Computed values

HfZrO4 [Pc], (Al_Hf–H_i) defect complex, polar orthorhombic phase, Hf and Zr in alternate (001) planes, charge -2, C1 symmetry by RPBE at r2SCAN's lattice => bond length H-Zr (at the defect, 96-site cell, one k-point) 1.968 Å